Calculated properties

## MnGeO₄ in P2/c
DFT-r2SCAN results
formation enthalpy: -1.88 eV atom⁻¹

## BaBi₄Ti₂Sn₂O₁₅ in Cmc2₁, (001) surface
DFT-r2SCAN results
surface energy: 0.87 J m⁻²

## MoRe₂N in P6̄m2
DFT-r2SCAN results
density: 16.07 g/cc
energy above the lowest-energy combination of other phases: 71 meV atom⁻¹
cohesive energy: 6.58 eV atom⁻¹
total DOS at the Fermi energy: 0.43 per eV per atom

## KBaCu₂Sb₂ in Pnnm, (121) surface
r²SCAN+rVV10 results
work function: 3.68 eV

## C49 TiSi₂ in Cmcm, (150) surface
r²SCAN+rVV10 results
surface energy: 1.99 J m⁻²

## 1T-SnSe₂ in P3̄m1
DD-r²SCANH with spin-orbit coupling results
DD-r2SCANH minimum direct gap minus fundamental gap: 0.62 eV

## Ag₂BiNi₂(AsO₄)₃ in I4₁/acd, (101) surface
r²SCAN+U results
remark: may be polar
surface energy: 0.97 J m⁻²

## Ag₂AuCrS₄ in Pbam, (100) surface
DFT-r2SCAN results
surface energy: 0.40 J m⁻²

## NaIn₃Cl₄ in R3m
r²SCAN+rVV10 results
formation enthalpy: -1.22 eV atom⁻¹

## Ca₃YCoHf₅Ti₅SnO₂₈ in P1
DFT-HSE06 results
computed band gap: 4.07 eV

## ZrTiO₄ in C2
DFT-r2SCAN results
formation enthalpy: -3.48 eV atom⁻¹
expt.: ZrTiO4 (Pbcn): formation enthalpy -2024.1 kJ/mol (298 K)

## BiInSe in Pnma
DFT-HSE06 results
computed smallest direct band-gap energy E_g,dir: 1.14 eV

## CaSnTeSe in P4/nmm
r²SCAN+rVV10 results
net spin moment: 0.00 μB/atom

## TiV₂O₇ in R3̄
r²SCAN+U results
optical dielectric constant: 4.84

## Cd₆InSb₄I₃ in I4̄m2
r²SCAN+rVV10 results
lattice thermal conductivity along the a axis at 300 K from the Boltzmann transport equation with r2SCAN: 1.00 W m-1 K-1
κ_ph(300 K) parallel to b from the Peierls–Boltzmann equation at the r²SCAN level: 1.00 W m-1 K-1
c-axis phonon thermal conductivity κ_ph at T = 300 K (Boltzmann transport equation, r²SCAN meta-GGA): 0.57 W m-1 K-1
thermal-conductivity-weighted median phonon mean free path at 300 K from r2SCAN BTE calculations: 11.0 nm
direction-averaged phonon thermal conductivity of the isotopically pure crystal at 300 K from the Boltzmann transport equation with r2SCAN: 0.87 W m-1 K-1
fractional four-phonon contribution to the inverse lifetime of heat-carrying phonons at 300 K from Boltzmann transport theory at the r2SCAN level: 32.0 %

## Mg4CuAg3Sb4 in I-4c2
DFT-r2SCAN results
atomic volume: 21.7 Å³ per atom

## SnGeTe₂ in R3m, temperature: 600, bands: hse06, carriers: holes, doping: 19
strained cells' levels (r²SCAN, without spin-orbit coupling) results
DP constant for holes: 3.1 eV

## BeGeN2 in I-42d
r²SCAN+rVV10 results
density: 4.98 g/cc
energy above the lowest-energy combination of other phases: -169 meV atom⁻¹
cohesive energy: 5.21 eV atom⁻¹

## Si(SeO3)2 in P-3
DFT-r2SCAN results
rigidity modulus: 22 GPa
Young's modulus E: 52 GPa

## CoNi3H8 in Pm-3m
linear response in PBEsol results
total EPC strength: 0.28

## Sc4TaV3Ir8Sb8 in P-4
DFT-r2SCAN results
rigidity modulus: 70 GPa
Young's modulus E: 182 GPa

## KTl₂LaS₃ in P2₁/m
an optimally tuned hybrid (PBE-based, with a spin-orbit correction) results
computed band gap indirectness (E_dir − E_g) from the optimally tuned hybrid: 0.20 eV

## Li2Ti3O6 in Fddd
r²SCAN, for the best-conducting or the mean polarisation results
lowest plasmon energy ħω_p (highest-conductivity or averaged polarization): 1.80 eV

## CsAlS₂ in C2/c, (001) surface
DFT-r2SCAN results
valence band maximum below the vacuum level: 5.16 eV

## Ca₂C₃ in I4̄3d, (110) surface
DFT-r2SCAN results
surface energy: 0.76 J m⁻²

## Zr₂SnO₂ in I4/mmm
DFT-r2SCAN results
bulk modulus B_0: 141 GPa

## FePt₂Zn in P4/mmm
DFT-r2SCAN results
max. atomic moment: 3.35 μB
saturation magnetization: 0.77 T
modulus of the electron spin polarization P(E_F): 39 %
energy gain of the FM state over the most stable alternative spin configuration: 44.6 meV per magnetic atom

## La₃Ti₂Ge₄N₁₁ in Pc
DFT-r2SCAN results
rigidity modulus: 54 GPa
Young's modulus E: 136 GPa

## LiGaTi₂O₆ in R3
a switching path (energies and Berry phases in r²SCAN) results
intrinsic coercive field: 16.7 MV/cm

## HfZrO₄ in I4̄m2, temperature: 300
DFT-HSE06 results
phonon thermal conductivity in the direction of highest conductivity at 300 K from HSE06 Boltzmann transport calculations: 15.79 W m-1 K-1
HSE06-BTE average κ_lat at 300 K with no isotope scattering: 12.46 W m-1 K-1
proportion of heat-carrying phonon scattering due to 4-phonon interactions at 300 K (Peierls-Boltzmann equation, HSE06 hybrid functional): 9.9 %
phonon mean-free-path at a normalised accumulated thermal conductivity of 0.5 at 300 K (Peierls–Boltzmann equation, HSE06): 39.3 nm
a-axis lattice thermal conductivity at 300 K (BTE, HSE06): 15.79 W m-1 K-1
HSE06-BTE κ_l ∥ b at 300 K: 15.79 W m-1 K-1

## MnBe₄ in R3̄m
DFT-r2SCAN results
bulk modulus B_0: 118 GPa

## AgAuInSb in P3m1
DFT-r2SCAN results
rigidity modulus: 21 GPa
Young's modulus E: 58 GPa